DFT results

- Sc6SbAs3Se2 [C2]: PET-OMAD-S (machine-learned potential) B_0 85 GPa
- Zn2BeMgSe4 [R3m]: PET-OMAD-S (machine-learned potential) B_0 60 GPa
- Y3ScCu4 [P4/mmm]: PET-OMat-S (machine-learned potential) B_0 73 GPa
- Al5As3Sb2 [Imm2]: PET-MAD-S 1.6 (machine-learned potential) B_0 60 GPa